1. LAU-type SiO2 at 335 K and 0.8 bar: PBE-D3(BJ) E − E_quartz 11.5 kJ/mol per T